{"formula": "Mn", "sg": "Fm-3m", "xc": "DFT (PBE)", "remark": "doubtful", "B0 [GPa]": 282, "lab value": "Mn (α, I-43m): bulk modulus = 120 GPa"}
{"formula": "monoclinic MoBiCrSb3", "sg": "Pm", "xc": "MACE-MPA-0 (machine-learned potential)", "B0 [GPa]": 60}
{"formula": "monoclinic AlGaIn4As6", "sg": "Cm", "xc": "PET-MAD-S 1.6 (machine-learned potential)", "B0 [GPa]": 59}
{"formula": "HfRu2NiSi4", "sg": "Pm", "xc": "PET-OMat-S (machine-learned potential)", "B0 [GPa]": 160}
{"formula": "trigonal HfSSe", "sg": "P3m1", "xc": "rev-vdW-DF2", "B0 [GPa]": 36}
{"formula": "orthorhombic Ga2LiNaSe4", "sg": "C2221", "xc": "DFT (PBEsol)", "B0 [GPa]": 26}
{"formula": "trigonal MoSSe", "sg": "P-3m1", "xc": "GFN1-xTB (tight binding)", "remark": "doubtful: it relaxed to a cell whose proportions differ from the given one's by over 8%", "B0 [GPa]": 47}
{"formula": "omeiite (OsAs2)", "xc": "r2SCAN meta-GGA", "B0 [GPa]": 182}
{"formula": "trigonal Hg6Se5Te", "sg": "P3m1", "case": "in the unit cell of Cd6Se5Te", "xc": "DFT (PBE)", "B0 [GPa]": 47}
{"formula": "B1 GaN", "xc": "DFT (PBE)", "B0 [GPa]": 211, "lab value": "bulk modulus = 208 GPa (NaCl type, high-pressure phase, equation-of-state fit, high-pressure X-ray diffraction)"}
{"formula": "B1 InN", "xc": "LAK", "B0 [GPa]": 171, "lab value": "bulk modulus = 170 GPa (rocksalt)"}
{"formula": "Ga5AlN6", "sg": "Cm", "xc": "SevenNet-l3i5 (machine-learned potential)", "B0 [GPa]": 176}
{"formula": "rock-salt BiSc", "xc": "DFT (PBE)", "B0 [GPa]": 59}
{"formula": "trigonal CrTiC", "sg": "P3m1", "xc": "MACE-MPA-0 (machine-learned potential)", "B0 [GPa]": 193}
{"formula": "trigonal AlGa2ScN4", "sg": "P3m1", "xc": "DFT (PBE)", "B0 [GPa]": 163}
{"formula": "trigonal MoNbN2", "sg": "P-3m1", "xc": "PET-OMAD-S (machine-learned potential)", "B0 [GPa]": 330}